| crystal | symmetry | system | functional | remark | result |
|---|---|---|---|---|---|
| rhombohedral RbNdO2 (10-14)/cubic LaAlO3 (100) stack | - | - | r²SCAN+rVV10 with HSE06 band edges | 4f levels left out | ΔE_v (RbNdO2 relative to LaAlO3) -0.137 eV; ΔE_c (RbNdO2 relative to LaAlO3) -0.217 eV |
| 2D heterostructure GeI2/ZrS2 | - | - | r²SCAN+rVV10 with HSE06 band edges | this method failed a lab check: barrier for holes | ΔE_v (ZrS2 relative to GeI2) -0.709 eV |
| Fm-3m Ag(111) on Pnma Sn2S3(101), fit 2 | - | - | r²SCAN+rVV10 | this method failed a lab check: work of separation | work per unit area to separate the interface into two free surfaces 0.412 J m-2 |
| I4/mmm In(101) on Fm-3m YH2(111) | - | - | r²SCAN+rVV10 | - | work per unit area to separate the interface into two free surfaces 1.24 J m-2; shortest nearest-neighbor distance across the interface 2.81 Å; Φ(In) − Φ(YH2) 1.05 eV |
| hexagonal MoSe2 (0001) with a trigonal Ti6O (0001) overlayer | - | - | r²SCAN+rVV10 | - | shortest nearest-neighbor distance across the interface 2.53 Å; interface dipole Δ 0.135 eV |
| monoclinic BiVO4 (110) with a hexagonal CuS (0001) overlayer | - | - | r²SCAN+rVV10 | - | shortest nearest-neighbor distance across the interface 2.05 Å |
| rhombohedral SrCN2 (01-12)/cubic GaAs (110) stack | - | - | r²SCAN+rVV10 with HSE06 band edges | - | ΔE_v (SrCN2 relative to GaAs) -2.67 eV; ΔE_c (SrCN2 relative to GaAs) 0.431 eV |
| tetragonal Pr2O2Te (101) with a trigonal BaMg2As2 (0001) overlayer, lattice match 2 | - | - | r²SCAN+rVV10 | - | work per unit area to separate the interface into two free surfaces 1.18 J m-2; shortest nearest-neighbor distance across the interface 1.94 Å; interface dipole Δ 1.67 eV |
| Cu5Ag4 | I4/mmm | - | DFT (r2SCAN) | - | atomic volume 14 A^3/atom |
| fluorite ThO2 (111) with a monoclinic CuAl (001) overlayer | - | - | r²SCAN+rVV10 | - | shortest nearest-neighbor distance across the interface 1.86 Å; interface dipole Δ 1.49 eV |
| Im-3m Na(110) on P6/mmm HfB2(11-20), fit 3 | - | - | r²SCAN+rVV10 | - | work per unit area to separate the interface into two free surfaces 1.73 J m-2; shortest nearest-neighbor distance across the interface 2.68 Å; Φ(Na) − Φ(HfB2) -1.59 eV |
| PrOs2Si2 | I4/mmm | partner: Mg(0001) | r²SCAN+rVV10 | - | r2SCAN+rVV10 work of adhesion W_ad with Mg(0001) 2.06 J m-2; wetting ratio with the magnesium (0001) surface calculated using r2SCAN with the rVV10 van der Waals correction 1.458 |
| Ag on BAs(110) | - | - | DFT (r2SCAN) | - | γ_int 1.44 J m-2 |
| Sn0.03125Si0.96875/Ge0.59375Si0.40625 interface grown on Si(110) | - | - | HSE06 + spin-orbit coupling | - | ΔE_c (Ge0.59375Si0.40625 relative to Sn0.03125Si0.96875) 0.161 eV; ΔE_v (Sn0.03125Si0.96875 relative to Ge0.59375Si0.40625) -0.493 eV; calculated band gap E_g of Sn0.03125Si0.96875 0.948 eV; calculated band gap E_g of Ge0.59375Si0.40625 0.616 eV |
| trigonal Ge2As2Te5 (0001)/ferroelectric orthorhombic HfO2 (100) stack | - | - | r²SCAN+rVV10 with HSE06 band edges | - | ΔE_v (Ge2As2Te5 relative to HfO2) 3.47 eV; ΔE_c (Ge2As2Te5 relative to HfO2) -2.12 eV |
| tetragonal MgF2 (110) with a cubic BP (110) overlayer | - | - | r²SCAN+rVV10 | - | work per unit area to separate the interface into two free surfaces 0.199 J m-2; shortest nearest-neighbor distance across the interface 1.58 Å; interface dipole Δ 0.833 eV |